Computed values

Task: estimate the ωB97M-V//ωB97X-D3(BJ) result for the gas-phase dissociative electron attachment e⁻ + In(OiPr)2 → In(OiPr) + OiPr⁻ (remark: not checked against measurements).
Answer: thermochemical threshold energy at 0 K -0.50 eV

Q: What does ωB97M-V//ωB97X-D3(BJ) give for gaseous MoF5(OH) (name: pentafluoro(hydroxo)molybdenum)?
A: The O 2p share of the orbital emptied by vertical ionization is 73 %, the F 2p share of the orbital emptied by vertical ionization is 23 % and the root-mean-square radius of the orbital emptied by vertical ionization is 1.4 Å.

Task: estimate the r²SCAN+rVV10 result for the reaction O-[C5H13O2Si]* + HfCp(NMe2)3 → O-Hf(C5H5)(NMe2)2* + [C5H13O2Si]NMe2* (HfCp(NMe2)3 = (cyclopentadienyl)tris(dimethylamido)hafnium) at a full inhibitor layer of trimethoxy(propyl)silane (bound by Si(nPr)(OMe)3 + H* → SiC5H13O2* + CH4O; 2.5 per nm²), less one molecule per cell, on amorphous HfO2 with 6.7 OH per 100 Å² of surface (lateral cell area: 1.19 nm²) (remark: an unconfirmed saddle; one patch of a glass that a learned potential made).
Answer: Bader charge of the reacting O atom at the transition state -1.41 e, Bader charge of the reacting Si atom at the transition state 3.14 e, Bader charge of the reacting Hf atom at the transition state 2.41 e and Bader charge of the reacting N atom at the transition state -1.51 e

Task: estimate the PBE0-D3(BJ)//ωB97X-D3(BJ) result for the gas-phase dissociative electron attachment e⁻ + Si(CH2SiMe3)F3 → SiF3⁻ + CH2SiMe3 (remark: not checked against measurements).
Answer: thermochemical threshold energy at 0 K 1.99 eV

Task: estimate the PBE0-D3(BJ)//ωB97X-D3(BJ) result for gas-phase ligand exchange between IrF6 and SiCl4 to form IrClF5 and SiCl3F (remark: not checked against measurements; strong spin-orbit coupling is left out).
Answer: transition-state enthalpy at 298 K (relative to the separated reactants, quartet path, step 2 of 2) 105.0 kJ/mol

Q: What does ωB97M-V/SMD//B3LYP-D4 give for the cleavage of the Si–C bond in Si(OH)3-C(SiH3)3 (model cluster for SiC or SiCO) by aqueous F⁻ (associative attack at 1 molar etchant, with 3 more water molecules included explicitly) (remark: this method missed its lab check)?
A: The gas-phase electronic part of the Gibbs energy barrier at 25 °C is -92.1 kJ/mol, the continuum solvation part of the Gibbs energy barrier at 25 °C is 105.3 kJ/mol, the zero-point part of the Gibbs energy barrier at 25 °C is 8.5 kJ/mol, the thermal enthalpy part of the Gibbs energy barrier at 25 °C is -1.9 kJ/mol and the entropic (-TΔS) part of the Gibbs energy barrier at 25 °C is 57.2 kJ/mol.

Task: estimate the r²SCAN+rVV10 result for the reaction Si3H8(g) → Si2H5* + SiH3* (dissociative adsorption) at the two atoms of one dimer (bare Si and bare Si) on otherwise chlorine-covered, 2×1-reconstructed (001) surface of silicon (periodic cell with a 2.36 nm² cross section).
Answer: zero-point correction to the activation barrier (from the adsorbed state) 0.03 eV, zero-point correction to the transition-state energy (relative to the separated reactants) 0.05 eV, zero-point correction to the adsorption energy before reaction 0.03 eV and zero-point correction to the reaction energy (from the separated reactants to the product) 0.08 eV

Q: What does CCSD(T)//ωB97X-D3(BJ) give for the gas-phase ion-pair formation e⁻ + AlMe3(OMe2) → AlMe2(OMe2)⁺ + CH3⁻ + e⁻ (remark: not checked against measurements)?
A: The thermochemical threshold energy at 0 K is 8.31 eV.

Task: estimate the RPBE on r²SCAN geometries result for the recoil ejection of HCl from the surface of α-cristobalite SiO2(101) with 4.9 single silanols per nm², then modified (added HCl: 3.7 per nm²) (kick along the outward normal to the group HCl as a whole, which has no covalent bonds to the surface and whose Cl is outermost, 1.63 nm² cell at 0 K) (remark: not checked against measurements).
Answer: frozen-atom removal energy (to take neutral HCl far away with every atom frozen) 0.53 eV

Q: What does PBE0-D3(BJ) give for gaseous Ca(acnac)2 (acnac: 4-methylamino-3-penten-2-onato)?
A: The Ca-N distance (centre to ligand) is 2.346 Å, the Ca-O distance (centre to ligand) is 2.192 Å, the intrinsic atomic orbital charge on the central Ca is 1.79 e and the Bader charge on the central Ca is 1.62 e.

Task: estimate the LAK + Boltzmann transport result for bcc-Mo(211) + 1 Si adatom/cell (surface cell area 146 Å²) (remark: the same calculation in r2SCAN missed its lab check).
Answer: diffuseness 1 - p of electron scattering (share of drift momentum lost, 0 if specular) 0.580, added resistivity times thickness per surface of a thick film (averaged over current directions) 6.87 μΩ cm nm, added resistivity times thickness per surface of a thick film (current along [1-1-1]) 6.21 μΩ cm nm, added resistivity times thickness per surface of a thick film (current along [01-1]) 7.54 μΩ cm nm, diffuse-scattering cross-section per defect 31.4 Å² and rise in resistivity times thickness over the clean surface's, scaled to one defect per nm² 3.72 μΩ cm nm

Q: What does r²SCAN-D4//ωB97X-D3(BJ) give for the gas-phase ion-pair formation e⁻ + MoCl5(NHMe2) → MoCl5⁻ + HNMe2⁺ + e⁻ (remark: not checked against measurements)?
A: The thermochemical threshold energy at 0 K is 5.18 eV.

Task: estimate the LAK on r²SCAN geometries result for a Ga atom (bonded to 5 O at 1.88 to 2.16 Å) in amorphous InGaZnO4 generated with a cooling rate of 3 K/ps (defect-free quenched configuration #4) (remark: such values missed their lab check; a learned potential made the glass).
Answer: quadrupole coupling C_Q of ⁷¹Ga -11.3 MHz

Task: estimate the HISS result for a-InGaZnO (In:Ga:Zn = 1:1:4) with one O atom replaced by N (oxygen site, original nearest neighbors: Ga 1.82 Å, Zn 1.89 Å, Zn 1.92 Å) (remark: a learned potential made the glass; not checked against measurements, and a related check on crystals missed; a single hole may be bound too weakly; one site in one model).
Answer: transition level below conduction band (+1/0) 2.46 eV, transition level below conduction band (0/-1) 0.06 eV, transition level above valence band (+1/0) 0.86 eV and transition level above valence band (0/-1) 3.25 eV

Task: estimate the harmonic transition-state theory on RPBE//rev-vdW-DF2 result for Al(CH3CH(CH2)CH3)2(Cp)* → Al(CH3CH(CH2)CH3)(Cp)* + CH3CH(CH2)CH3* on the Al/Co-terminated CoAl(110) surface (remark: the program warned about an electronic state).
Answer: log10 of the backward rate constant in s⁻¹ (300 °C, per site at unit coverages) 2.1

Q: What does HSE06 give for Bi incorporated on the Pb sublattice in PZT 50/50 (Pb2ZrTiO6) (R3m) (3a site, 9-fold coordinated by O, average neighbour distance 2.77 Å, with elemental reservoirs) (remark: a lower state may be missing; not checked against measurements)?
A: The formation energy with Fermi level in mid gap is 0.28 eV, the most stable charge with Fermi level in mid gap is 1 e and the formation energy with Fermi level at valence band top (charge +1) is -1.68 eV.

Task: estimate the r²SCAN+rVV10//rev-vdW-DF2 result for surface-bound SiCl on the Si-terminated (112) plane of tetragonal-phase MoSi2 (simulation cell of 1.24 nm² in the surface plane) (remark: not checked against measurements; the surface itself rearranges).
Answer: mean formation energy per adsorbate (3.2 per nm², against SiH4(g), HCl(g) and H2(g)) -1.35 eV and mean formation energy per adsorbate (8.1 per nm², against SiH4(g), HCl(g) and H2(g)) -1.15 eV

Q: What does RPBE on r²SCAN geometries give for vacancy-assisted Ag migration in titanium carbide (TiC) (Fm-3m) (Ti-site substitutional–vacancy pair, vacancy also on the Ti site) (remark: the same calculation in r2SCAN missed its lab check; a lower path may be missing)?
A: The activation energy of diffusion at a fixed vacancy concentration is 3.19 eV.

Task: estimate the rev-vdW-DF2 result for the IrF adsorbate on Ir(111).
Answer: shortest bond from adsorbate Ir to surface Ir 2.45 Å and Ir-F bond length within the adsorbate 1.88 Å

Q: What does r2SCAN give for C on Al's site next to Mg on Al's site in α-Al2O3 (R-3c) (charge 0, atom: Mg with 6 O at 1.93 to 2.09 Å, part of the defect)?
A: The Bader charge of Mg (ground state) is 1.66 e.

Q: What does PBE0-D3(BJ)//ωB97X-D3(BJ) give for gaseous BH(OiPr) (name: hydrido(isopropoxo)boron) (remark: not checked against measurements)?
A: The vertical ionization energy is 7.81 eV, the adiabatic ionization energy is 6.11 eV, the adiabatic electron affinity is -0.02 eV and the anion vertical detachment energy is 0.27 eV.

Q: What does r²SCAN+rVV10 give for HfO2:(La,W) in the polar Pca2₁ phase, on 12.5% and 6.25% of cation sites respectively (fully relaxed, single Hf26La4W2O64 SQS)?
A: The mean Bader charge of La is 2.15 e, the mean Bader charge of Hf is 2.72 e, the mean Bader charge of W is 3.11 e and the mean Bader charge of O is -1.34 e.

Task: estimate the B3LYP-D4/C-PCM result for the first transition state in the aqueous cleavage of the Si-O bond of Si(OSiH3)2(CH3)-OSiH3 (a cluster model of a low-k organosilicate) by OH⁻ with N(CH3)4⁺ (3 further explicit waters, etchant at 1 mol/L, its parts already together, associative path; at this point: Si-O forms).
Answer: Si-O distance (bond to the leaving group) 1.643 Å, magnitude of the imaginary frequency 131 cm-1, Si-O distance (forming bond) 2.475 Å and angle between the forming bond and the bond to the leaving group 77 degrees

Q: What does PBEsol on r²SCAN geometries give for an extra Ir atom in hydrogenated amorphous silicon nitride (SiN:H) with 20% H (charge +2, Fermi level at mid-gap, mean over cells' lowest sites) (remark: not checked against measurements; the glass is a bond-switching model; charge or spin leaves the guest in some cells; the glass settled further in some cells)?
A: The solution energy (against bulk Ir) is 3.88 eV and the solution energy (against a free Ir atom) is -4.50 eV.